At the WC level, the ruthenium boride Ru7B3 [P63mc] shows an electronic density of states near the Fermi level (within about 0.4 eV) of 0.876 states/eV per atom.